1,2,4-triazole adsorbed on amorphous SiO2 with 4.1 OH per nm², coverage 0.69 per nm², intact
functional: HSE06-D3//r2SCAN+rVV10
remark: the same calculation in r2SCAN+rVV10 missed its lab check; distant slab atoms move, so it may depend on the cell's size; one small patch, and a learned potential made the glass; the surface is metastable, as it has a lower form
Ead (negative values indicate attraction to the surface): -1.23 eV

β-Ga2O3 in C2/m, point defect Ar_i
functional: r2SCAN with HSE06 band edges
remark: the carriers may be the host's own; a lower state may be missing; the guest may have taken a host atom's site; the host's gap may be too narrow; the carriers probably lie mostly on the host's atoms
(2+/0) charge transition level above the VBM: 2.04 eV
(2+/0) charge transition level below the CBM: 2.15 eV